Calculated properties

At the MACE-MPA-0 (machine-learned potential) level, AuNi2Sn [Amm2] shows a frequency of the lowest Γ-point optical mode (negative values denote imaginary frequencies) of 39.34 cm-1.

According to GGA-PBEsol, CdInAlO4 [R3m] has a frequency of the lowest Γ-point optical mode (negative values denote imaginary frequencies) of 68.43 cm-1.